Calculated properties

L10 FeNi in P4/mmm by r2SCAN meta-GGA -> net magnetization 1.84 T, degree of spin polarisation at the Fermi energy -55 %; vs observed: FeNi (Fm-3m): saturation magnetisation = 1.6 T (nominal composition, typical value)
MgCaGeO4 olivine by r2SCAN meta-GGA -> atomic volume 13 Å³ per atom
Cu2LaSr in R3m by r²SCAN+rVV10 -> E_exf per unit area 54.2 meV/Å^2, exfoliation energy 212 meV atom⁻¹, density of states D(EF) of the free-standing layer 0.79 per eV per atom, electrostatic potential step across the monolayer 0.03 eV, single-layer thickness (outermost atoms, center to center) 3.77 Å
In2CdGeAs4 in I-42m, germanium on the indium site, in the growth regime where the defect forms most readily by r²SCAN+rVV10 with HSE06 band edges -> formation energy at the VBM for charge state +1 -0.15 eV, formation energy at the VBM for charge state 0 0.31 eV
Ir2Mg5La in Immm, (011) face, outermost layer a half-occupied layer of Mg, subsurface Ir by r2SCAN meta-GGA -> E_surf 1.1 J/m^2
titanium dioxide(B) in C2/m, tantalum at the titanium position, 4i site at (0.1, 0, 0.21), under the growth conditions most favorable for the defect by r²SCAN with HSE06 band edges (remark: further charges may be stable) -> formation energy with the Fermi level at midgap -1.33 eV
scandium trialuminide (ScAl3) in P63/mmc, (10-10) face, outermost layer a half-occupied layer of Al, subsurface Sc by r2SCAN meta-GGA -> work function 4.2 eV
ZnNdAsO in P4/nmm, (100) face, outermost layer ZnNdAsO, subsurface ZnNdAsO by r2SCAN meta-GGA -> outward displacement of the outermost Nd atoms relative to the slab centre -0.24 Å, outward displacement of the outermost Zn atoms relative to the slab centre -0.27 Å, outward displacement of the outermost As atoms relative to the slab centre 0.08 Å, outward displacement of the outermost O atoms relative to the slab centre -0.01 Å
Sr3Fe3TaSi2O14 in P321 by r²SCAN+U -> E_f -2.8 eV per atom
strontium tellurite (SrTeO3) in P21/c, (001) face, outermost layer O, subsurface Sr by r2SCAN meta-GGA -> outward displacement of the outermost O atoms relative to the slab centre 0.19 Å
Ca4As3 in Pbam, tellurium at the arsenic position, 4g site at (0.14, 0.86, 0) by HSE06 hybrid DFT (remark: further charges may be stable) -> trap level Et − Ev (+/0) 1.04 eV, trap depth Ec − Et (+/0) 0.08 eV
RuP3 in P-1, (001) face, outermost layer P, subsurface Ru, from the bulk band edges by r2SCAN meta-GGA -> ionization potential (IP) 5.4 eV
Ga2ZrHf3 in Fmm2, (111) face, outermost layer Zr, subsurface Ga by r2SCAN meta-GGA -> work function 3.6 eV
ZnWO4 in P21/c, (11-1) surface, ending in 2 O over O, from the bulk band edges by r2SCAN meta-GGA -> CBM depth below vacuum 5.8 eV
PX-phase lead titanate, vacant oxygen site, Wyckoff site 8h, x = 0.26, y = 0.55, z = 0 by r²SCAN with HSE06 band edges -> unpaired electron number in the q = +2 state 0.00, unpaired electron number in the q = +1 state 1, unpaired electron number in the q = 0 state 0.00, unpaired electron number in the q = -1 state 1
C10H8Dy2N4O14S in C2/c, self-trapped hole polaron by r²SCAN+rVV10 -> energy gain upon self-trapping 0.93 eV, level energy relative to the VBM (E − E_VBM) 2.58 eV, lattice deformation energy 1.65 eV
natrotantite (Ta4Na2O11), tantalum on the sodium site by r²SCAN with HSE06 band edges (remark: further charges may be stable) -> trap level Et − Ev (4+/3+) 4.01 eV, trap depth Ec − Et (4+/3+) 1.00 eV, trap level Et − Ev (3+/2+) 4.62 eV, trap depth Ec − Et (3+/2+) 0.39 eV
cobalt antimony sulfide (CoSbS) in Pbca, bromine at the sulfur position, in the growth regime where the defect forms most readily by r²SCAN with HSE06 band edges (remark: further charges may be stable) -> formation energy at the VBM for charge state +1 1.29 eV, formation energy at the VBM for charge state 0 2.27 eV
baddeleyite-type hafnium oxide, barium–lanthanum complex (Ba_Hf–La_Hf) by r2SCAN meta-GGA -> energy of the lowest-lying structure found with net charge -3 and pair distance 4.54 Å, referenced to the closest pair 0.07 eV
cubic double perovskite strontium chromium rhenium oxide, (111) face, outermost layer a half-occupied layer of Cr, subsurface SrO3 by r2SCAN meta-GGA -> E_surf 1.7 J/m^2
Cd3MgTe4 in P-43m, native tellurium interstitial by r²SCAN+rVV10 with HSE06 band edges -> unpaired electron number in the q = +2 state 0.00, unpaired electron number in the q = +1 state 1, unpaired electron number in the q = 0 state 0.00
V2Sr3H2O5 in Immm, (101) face, outermost layer H, subsurface Sr and H and, on the other side, outermost layer Sr, subsurface O by r2SCAN meta-GGA -> surface energy averaged over both terminations 1.26 J/m^2, occupied surface-state energy relative to the VBM 0.34 eV, isotropic part of the mean tensile surface stress 0.6 N/m
rock-salt barium selenide in Fm-3m, Se_i migration, path: the easiest by HSE06 on a learned potential's paths -> migration barrier 0.08 eV
MnSrSbF in P4/nmm, (110) face, outermost layer a half-occupied layer of MnF, subsurface SrSb by r2SCAN meta-GGA -> E_surf 1.0 J/m^2
wurtzite aluminum nitride in P63mc, P_i migration, -1 charge state by HSE06 hybrid DFT -> migration barrier in all three dimensions 1.44 eV
Cu3Pd2Sr in P6/mmm, (10-10) face, outermost layer a half-occupied layer of SrCu, subsurface Pd by r2SCAN meta-GGA -> E_surf 1.3 J/m^2
diamond cubic Si in Fd-3m, interstitial N by HSE06 hybrid DFT (remark: shallow levels aren't counted) -> highest stable q 1 e, q_min (most negative stable charge) -1 e
MnHfSi in Pnma, (101) face, outermost layer HfSi, subsurface Hf by r2SCAN meta-GGA -> E_surf 2.4 J/m^2
zircon-type hafnium silicate, fluorine–silicon complex (F_O–Si_Hf) by HSE06 hybrid DFT -> trap level Et − Ev (2+/+) 0.39 eV, trap depth Ec − Et (2+/+) 6.85 eV, trap level Et − Ev (+/0) 4.62 eV, trap depth Ec − Et (+/0) 2.62 eV, trap level Et − Ev (0/−) 5.08 eV, trap depth Ec − Et (0/−) 2.16 eV
ZnHgSe2 in Pna21, chromium at the zinc position by r²SCAN+rVV10 with HSE06 band edges -> zero-phonon line for hole capture in charge state 0 0.80 eV, relaxation energy for hole capture in charge state 0 0.23 eV, average phonon energy for hole capture in charge state 0 18 meV, Huang–Rhys factor (lower bound) for hole capture in the 0 charge state 12.6, classical hole capture barrier from the configuration coordinate diagram (initial charge 0) 0.35 eV, luminescence band maximum for radiative capture of a hole by the defect with charge 0 0.57 eV
chalcopyrite magnesium silicon phosphide, vacant phosphorus site by r²SCAN with HSE06 band edges -> trap level Et − Ev (0/−) 1.55 eV, trap depth Ec − Et (0/−) 0.45 eV
wurtzite gallium nitride, lithium–lithium complex (Li_Ga–Li_Ga) by HSE06 hybrid DFT (remark: the host may rearrange around Li_Ga–Li_Ga(-1)) -> trap level Et − Ev (−/3−) 1.58 eV, trap depth Ec − Et (−/3−) 1.62 eV